First-principles data

r2SCAN predicts that Fe₇Co₂ (P3̄m1, no. 164) has a formation energy from the elements of -0.11 eV atom⁻¹.
r2SCAN+rVV10 gives HfSiTe₃ (Pnma, no. 62) a formation energy from the elements of -0.46 eV atom⁻¹.
r2SCAN gives Nd₂Co₂SiC (Immm, no. 71) a formation energy from the elements of -0.44 eV atom⁻¹.
r2SCAN gives Pu₂ZnGa₃ (P6/mmm, no. 191) a formation energy from the elements of -0.50 eV atom⁻¹.